First-principles data

With DD-RSH-CAM, we obtain for zinc in an interstitial position (Znᵢ) in tetragonal ordered In₀.₅Al₀.₅P (space group P4̄m2, No. 115) (remark: this charge state isn't settled) a nearest-neighbour Zn–P distance, charge state +2 of 2.41 angstrom, a nearest-neighbour Zn–P distance, charge state +1 of 2.43 angstrom and a nearest-neighbour Zn–Al distance, charge state 0 of 2.55 angstrom.